Simulation summary

HSE run on Mg2C (space group Fm-3m) finished: atomic volume = 13.2 Å3/atom
r²SCAN run on tetragonal FeCo2Ni2 (space group P4/n, tetragonal), 2/2 SL finished: calculated band-gap energy = 0.00 eV
GGA-PBEsol run on tetragonal GdInAl2 (space group P4/mmm, tetragonal) finished: aggregate compressional wave velocity V_P = 4.670 km/s, polycrystalline transverse sound velocity = 2.846 km/s, Debye temperature Θ_D from the average sound velocity = 341.0 K
PBEsol+SOC run on tetragonal U2AsPS2 (space group P4/nmm, tetragonal), 1/1 SL (remark: doubtful) finished: electronic DOS in a window of about ±0.4 eV centered on the Fermi energy = 1.385 states/eV per atom, maximum atom-resolved spin moment = 1.419 Bohr magnetons, highest atom-resolved orbital moment m_L in absolute value = 1.762 Bohr magnetons
BEEF-vdW run on CdNiSn2N4 (space group I-4), 1 + 1 superlattice finished: optical reflectance for 589 nm light = 25.33 %, RI at 589 nm = 2.708, imaginary refractive index (589 nm) = 0.870, RI at 193 nm = 2.046, imaginary refractive index (193 nm) = 1.221
PET-MAD-S 1.6 (machine-learned potential) run on LaPdAlGa (space group C2/m), 2 + 2 superlattice finished: atomic volume = 21.6 Å3/atom
PET-OMat-S (machine-learned potential) run on MnCo3Ga4 (space group P4/mmm) finished: elastic constant C44 = 92.40 GPa, Poisson's ratio (Voigt–Reuss–Hill average) = 0.308, aggregate compressional wave velocity V_P = 5.228 km/s, polycrystalline transverse sound velocity = 2.752 km/s, Debye temperature Θ_D from the average sound velocity = 396.3 K
PET-OMAD-S (machine-learned potential) run on Rb4CuAgP2 (space group Amm2), 2 + 2 superlattice finished: atomic volume = 29.2 Å3/atom
PET-OMat-S (machine-learned potential) run on WRh2Ni (space group I4/mmm) finished: bulk modulus K = 270 GPa
r²SCAN run on Ba2ScBiN6 (space group P4/mmm), 2 + 2 superlattice finished: ρ = 6.289 g/cc, mean distance to the closest neighbouring atom = 2.332 Å, a = 4.334 Å, lattice parameter c = 17.23 Å, average nearest-neighbor distance around Bi (CN = 6) = 2.172 Å, average nearest-neighbor distance around Sc (CN = 6) = 2.154 Å
MS-PBEl run on LaYAs2Te2 (space group Pmc21), 1 + 1 superlattice finished: atomic volume = 27.1 Å3/atom
M05 run on monoclinic InSH (space group Pm, monoclinic) finished: calculated band-gap energy = 3.41 eV